Simulation summary

## BAl3P3As (P3m1)
r²SCAN+D3(BJ) results
formation energy: -0.39 eV per atom

## Li2Al (Cmcm)
r²SCAN results
formation energy: -0.10 eV per atom

## triiron boride (Fe3B) (I-42m)
MACE-MPA-0 (machine-learned potential) results
formation energy: -0.20 eV per atom

## Co9InSn2 (P-3m1)
GGA-PBEsol results
formation energy: 0.13 eV per atom

## CuCNO (P63mc)
SevenNet-0 (machine-learned potential) results
formation energy: -0.19 eV per atom

## TiNbSe2Te2 (C2/m)
MACE-MPA-0 (machine-learned potential) results
remark: doubtful: it includes the strain energy of another functional's geometry
formation energy: -0.75 eV per atom

## MoAu3Te4 (P-43m)
mBEEF results
formation energy: -0.19 eV per atom

## Sc3CoSn3Ge2 (P-62m)
PET-OMat-S (machine-learned potential) results
formation energy: -0.45 eV per atom

## TiWCoAl6 (P2)
vdW-DF2 results
remark: doubtful: it includes the strain energy of another functional's geometry
formation energy: -0.18 eV per atom

## ordered Hf0.8Zr0.2S1.6Te0.4 (P3m1)
rVV10 results
formation energy: -1.50 eV per atom

## Mo5Ag3 (Cmm2)
r²SCAN+SOC results
remark: doubtful: it includes the strain energy of another functional's geometry
formation energy: 0.29 eV per atom

## KCuBi2O2Se2 (P-4m2)
AM05 results
remark: doubtful: it includes the strain energy of another functional's geometry
formation energy: -0.57 eV per atom

## cubic perovskite cesium zinc trifluoride
HSE results
formation energy: -2.61 eV per atom

## Ba3Al2Se6 (I4/mmm)
GGA-PBEsol results
formation energy: -1.49 eV per atom

## AsS2 (P-3m1)
HSE06+D3(BJ) results
formation energy: -0.03 eV per atom

## Ru2NiPtSi2 (P4/mmm)
LAK results
remark: doubtful: it includes the strain energy of another functional's geometry
formation energy: -0.29 eV per atom

## MnPd4Au (P-1)
SevenNet-l3i5 (machine-learned potential) results
formation energy: -0.16 eV per atom

## LaAu4Zn3 (P4/mmm)
MS-B86bl results
remark: doubtful: it includes the strain energy of another functional's geometry
formation energy: -0.41 eV per atom

## Zr2TiSe3Te3 (P3m1)
MS-PBEl results
remark: doubtful: it includes the strain energy of another functional's geometry
formation energy: -1.08 eV per atom

## BeCd2HgS4 (I-42m)
r²SCAN results
formation energy: -0.73 eV per atom

## CaGa2Se2Te2 (Cccm)
HSE results
formation energy: -0.96 eV per atom

## PbCdZn2Se4 (P3m1)
GGA-PBEsol results
formation energy: -0.49 eV per atom

## BaAlO3 (Pm-3m)
TPSS results
formation energy: -2.62 eV per atom

## InAl5As3P3 (P3m1)
r²SCAN results
formation energy: -0.61 eV per atom